r²SCAN predicts that CdPb2TeO6 [#15] has a volume of 14 Å³/atom.